DFT results

When a surface O atom (bonded to Si, and to In of the adsorbate; accepting an H bond from O; 0.3 Å below the adsorbate-free surface's top heavy atom) beside the adsorbed product of the step O-InMe2* + O3 → O-InMe(CH2-OOOH)* (earlier: InMe3 binds at O-H and loses Me as CH4) on α-cristobalite SiO2(101) slab with single (Q3) silanols at a coverage of 4.9 nm⁻² (surface coverage 0.61 nm⁻²) is calculated with r2SCAN+rVV10 (remark: the product may have lower forms), the bond distance R(O–Si) is 1.59 Å, the O(surface)-In(adsorbate) bond distance is 2.11 Å and the r(H···A) as hydrogen-bond acceptor from O–H is 1.55 Å.